Within a photodiode's simulation (drift-diffusion from r2SCAN and HSE06, with an input set by hand), titanium nitride bromide (TiNBr) in P4/nmm, No. 129 (wavelength: 850, thickness: 1500, diameter: 30, bias: 3, gap: HSE06, bands: hse06, shift: -0.2) (remark: with an input set by hand) is found to have a QE (λ = 850 nm) of 100 % and a photocurrent density at saturation of 1896.5 A/cm². Within a photodiode's simulation (drift-diffusion, with HSE06's gap and carriers and r2SCAN+rVV10's spectrum), titanium nitride fluoride (TiNF) in P4/nmm, No. 129 (wavelength: 850, thickness: 1500, diameter: 30, bias: 3, gap: HSE06, bands: hse06) is found to have a QE (λ = 850 nm) of 0.00 %. In3Ga4Sb3Te6 in F222 (wavelength: 850, thickness: 800, diameter: 10, bias: 2.8, gap: HSE06, bands: hse06) was studied in a photodiode's simulation (drift-diffusion, with HSE06's gap and carriers and r2SCAN's spectrum), where its QE (λ = 850 nm) equals 95 % and its photocurrent density at saturation equals 15290.4 A/cm².